Formula  System  Functional  Remark  ⁷¹Ga quadrupolar coupling constant C_Q [MHz]
InGaZnO$_4$ quenched into the amorphous state at 3 K ps⁻¹  Ga atom (bonded to 4 O; to 5 O without the defect; 2.38 Å from the defect) at an O vacancy (charge 0; the missing O was bonded to 1 In and 2 Ga; nearest metals Ga at 1.7 Å, In at 1.9 Å, Ga at 2.4 Å, In at 3.3 Å and Ga at 3.4 Å)  HSE06 on r2SCAN geometries  such values missed their lab check; a learned potential made the glass  -23.6